{"compound": "chlorine interstitial close to the amorphous HfO2/amorphous In3GaZn2O8 interface", "system": "depth 0.3 Å in amorphous In3GaZn2O8 measured from interface 2, bonds to 1 O and 1 Zn in the +1 charge state and to 2 Hf and 1 Zn in the -1 state", "method": "TASK", "remark": "one site in one model; the glass itself may hold the carrier; includes a wider rearrangement of the stack; the defect moves or rebonds away from this site; not converged with the cell's size; the same calculation in HSE06 missed its lab check", "trap energy E_T − E_V for the +1/-1 transition, with respect to the a-In3GaZn2O8 valence band [eV]": 0.31}
{"compound": "C_O-H complex near the a-Al2O3/a-In3GaZn2O8 interface", "system": "a-Al2O3 side of interface 1, d = 0.3 Å", "method": "TASK", "remark": "one site in one model; a metastable level in HSE06; the glass itself may hold the carrier; includes a wider rearrangement of the stack; its depth differs with its charge; the same calculation in HSE06 missed its lab check", "trap energy E_T − E_V for the +4/+3 transition, with respect to the a-In3GaZn2O8 valence band [eV]": 0.82, "trap energy E_T − E_V for the +2/+1 transition, with respect to the a-In3GaZn2O8 valence band [eV]": 1.83}